| Crystal | Space group | Functional | Remark | Energy of mixing from CrGa4 and CrAl4 in the Im-3m structure [meV/atom] |
|---|---|---|---|---|
| Ga2Al2Cr | Fmmm | SCAN | doubtful: the cell and its end members may not have kept one structure | -2.160 |